First-principles data

According to DFT-PBEsol, MnFe$_{3}$PtNi$_{3}$ (P4mm, No. 99) has a bulk modulus of 198 GPa.

According to DFT-HSE06, a film with its surfaces parallel to the (100) planes of ZrNb$_{2}$C$_{2}$ (about 10 Å thick (on the ordered crystal's own axes), with Si for the outermost C) has a work function of 4.56 eV.

According to DFT-r2SCAN, a Rb substitutional on Cs in cesium fluoborate (CsBF$_{4}$) (Pnma, No. 62) (1 in 4) has a substitution energy of 0.10 eV.

At the r2SCAN+D3(BJ)-ATM+SOC level, W$_{2}$P$_{3}$ (C2/m, No. 12) shows a density of states within about 0.2 eV of the Fermi level of 0.309 states/eV per atom.